Calculated properties

| Formula | Symmetry | Case | Method | Remark | Result | measured |
|---|---|---|---|---|---|---|
| orthorhombic magnesium orthovanadate | Cmce, orthorhombic | (130) facet | DFT (r2SCAN) | - | surface energy σ 0.94 J/m^2 | - |
| tetragonal indium rhenium nitride InRe3N6 | I41/amd, tetragonal | - | DFT (r2SCAN) | - | magnetic moment per atom 0.00 μB per atom | - |
| triclinic copper(II) metavanadate | P-1, triclinic | (010) facet | r2SCAN+U+rVV10 | - | surface energy σ 0.37 J/m^2 | - |
| triclinic AlGaLuGdO6 | P-1, triclinic | - | HSE06, of the electrons alone, at long wavelengths | - | index of refraction (n) 1.980; birefringence magnitude 0.028 | - |
| Cs10Mg7Zn3As10 | C222 | - | r2SCAN+rVV10 | - | magnetic moment per atom 0.00 μB per atom | - |
| orthorhombic cadmium silicon diarsenide | Pca21, orthorhombic | - | hybrid DFT (HSE06) | - | valence band complexity factor N_v*K* from HSE06 1.2; minimum effective mass of holes over all directions at the HSE06 level 0.22 m0; maximum effective mass of holes over all directions with the HSE06 hybrid functional 1.01 m0; minimum same-k energy spacing between the topmost valence band and the next near the valence band maximum in HSE06 0.04 eV; assured hole complexity factor calculated with the HSE06 hybrid functional 1.2; assured m*_DOS,h (HSE06) 0.51 m0 | - |
| cubic SnSeS | F-43m, cubic | - | r2SCAN+rVV10 | - | G 28 GPa; elastic modulus 69 GPa | - |
| GeSi14C15 | Cm | B on C's site | the study of a defect (r2SCAN+rVV10, against HSE06's band edges) | - | defect formation energy at mid-gap under the most favorable growth conditions 1.96 eV | - |
| scrutinyite-type tin(IV) oxide | - | - | r2SCAN, with faces that a learned potential relaxed and DFT didn't | - | energy of formation of a 5 nm nanocrystal based on surface slabs optimised with an ML potential instead of DFT -1.686 eV atom⁻¹ | - |
| BaHg2S3 | C2 | - | r2SCAN+rVV10 | - | G 13 GPa; elastic modulus 31 GPa | - |
| CsSnF3 | R3m | - | TASK | - | calculated direct–fundamental bandgap difference (TASK) 0.00 eV | - |
| tetragonal scandium rhenium germanide ScRe4Ge2 | P42/mnm, tetragonal | - | DFT (r2SCAN) | - | formation energy per atom -0.22 eV atom⁻¹ | - |
| orthorhombic cesium molybdenum technetium oxide CsMoTcO7 | Cmc21, orthorhombic | - | r2SCAN+U+rVV10 | - | G 16 GPa; elastic modulus 44 GPa | - |
| triclinic Nb3Te2Br4 | P-1, triclinic | (001) facet | r2SCAN+D4 | - | surface energy σ 0.13 J/m^2 | - |
| monoclinic Hf3AlLaSr5Ge2O18 | Cm, monoclinic | (110) facet, against: GaN | band alignment (HSE06, as a correction to r2SCAN) | from the mean of two unlike faces | conduction-band discontinuity ΔE_C with respect to GaN (HSE06 hybrid functional) 2.72 eV; HSE06 valence band offset (hole barrier) from GaN 0.49 eV; lowest carrier injection barrier from GaN calculated with the HSE06 hybrid functional 0.49 eV | - |
| monoclinic Nb6ScMgLiO11 | P21/m, monoclinic | (100) facet | DFT (r2SCAN) | - | ΔE_ads of undissociated CH4 at the r²SCAN level -0.40 eV | - |
| Mn2C | Pnnm | - | DFT (r2SCAN) | - | formation energy per atom -0.08 eV atom⁻¹ | - |
| TeSe3 | P3121 | - | QSGW | - | E_g^dir (QSGW) 1.65 eV | - |
| monoclinic cesium barium strontium bromide Cs2BaSrBr6 | P21/c, monoclinic | - | hybrid DFT (HSE06) | - | calculated bandgap 5.79 eV | - |
| monoclinic TlCd2HgHf4N2 | C2/m, monoclinic | - | DFT (LDA) | - | G 66 GPa; elastic modulus 169 GPa | - |
| hexagonal intermetallic Ca6IrGa2 | P-62m, hexagonal | - | DFT (r2SCAN) | - | magnetic moment per atom 0.00 μB per atom | - |
| Mg4InGa7Te16 | P-4 | - | DFT (r2SCAN) | - | K_0 29 GPa | - |
| bixbyite diindium trioxide | - | - | r2SCAN+rVV10 | - | formation energy per atom -1.91 eV atom⁻¹ | formation enthalpy = -1.919 eV/atom (cubic, 298.15 K) |
| MgMnGeO4 | Pnma | - | r2SCAN+U | - | OER overpotential 0.61 V; free energy change from *OH to *O 1.84 eV; ΔG(*OH) 0.53 eV; absolute deviation of the OH* → O* reaction free energy from 1.6 eV 0.24 eV | - |